Simulation summary

Cu2TlTe2 (No. 139) was studied in DFT-r2SCAN, where its real part of the dielectric function at 633 nm equals 11 and its imaginary part of the dielectric function at 633 nm equals 2.4.
Within DFT-r2SCAN, Ga3Pd2Zr2 (No. 12) is found to have a smallest gallium–gallium separation d_min of 2.52 Å, a minimum Pd–Ga interatomic distance of 2.52 Å and a minimum Zr–Pd interatomic distance of 2.86 Å.
Al9La2Ca (No. 166) was studied in DFT-r2SCAN, where its real part of the dielectric function at 633 nm equals -12 and its imaginary part of the dielectric function at 633 nm equals 29.
Within DFT-r2SCAN, Cu6SrAs4 (No. 139) is found to have a Sr 4d projected DOS at the Fermi level (states/eV per Sr atom) of 0.15, a Cu 3d projected DOS at the Fermi level (states/eV per Cu atom) of 0.18, an As 4s projected DOS at the Fermi level (states/eV per As atom) of 0.027 and an As 4p projected DOS at the Fermi level (states/eV per As atom) of 0.46.
Within r²SCAN shifted to the HSE06 gap, AgSbOS (Pbcm) is found to have a refractive index at 589 nm for light polarized along a of 3.00, a n_b(589 nm) of 2.97 and a real part of the refractive index for E ∥ c at 589 nm of 3.37.
Within DFT-r2SCAN, germanium(IV) sulfate (No. 146) is found to have a CBM effective mass of 0.67 m_e.
Within r²SCAN+U, CoAg6F12 (No. 2) is found to have a bulk modulus B of 68 GPa.
Ir12LaB6 (No. 166) was studied in DFT-r2SCAN, where its interband part of Im ε(ω) at a photon energy of 0.5 eV equals 73, its interband part of Im ε(ω) at a photon energy of 0.75 eV equals 42, its interband part of Im ε(ω) at a photon energy of 1 eV equals 33, its interband part of Im ε(ω) at a photon energy of 1.25 eV equals 26, its interband part of Im ε(ω) at a photon energy of 1.5 eV equals 28 and its interband part of Im ε(ω) at a photon energy of 2 eV equals 28.
The Mössbauer signal from 121Sb nuclei in NbTaSb4 (No. 8) was studied in DFT-r2SCAN, where its mean IS (vs. InSb) equals 0.24 mm/s.
LaPbRbCl6 (No. 163) was studied in r²SCAN+rVV10, where its bulk modulus B equals 15 GPa.
Within r²SCAN+rVV10, NaCsP3 (No. 69) is found to have a ΔE(VB1–VB2) of 0.89 eV.
AlHg2KBr4 (No. 1) was studied in r²SCAN+rVV10, where its mean energy of the filled bromine 4p states measured from the valence band edge equals -3.34 eV.
Sr5Sb3F (I4/mcm) was studied in DFT-HSE06, where its theoretical direct band gap equals 1.25 eV, its theoretical E_g^SOC equals 0.99 eV and its theoretical smallest same-k valence-to-conduction gap with SOC equals 1.06 eV.
Within DFT-r2SCAN, W3Pt11 (Amm2) is found to have a C44 of 118 GPa, a C55 of 76.5 GPa and a C66 of 58.3 GPa.
Within DFT-r2SCAN, GaCu5La6 (No. 65) is found to have a 450 nm reflectance of 54 %, a 550 nm reflectance of 55 %, a 633 nm reflectance of 55 % and a 650 nm reflectance of 55 %.
In4AsP3 (No. 38) was studied in r²SCAN+rVV10, where its average partial charge on indium by Bader partitioning equals 0.93 e, its average partial charge on arsenic by Bader partitioning equals -0.86 e and its average partial charge on phosphorus by Bader partitioning equals -0.96 e.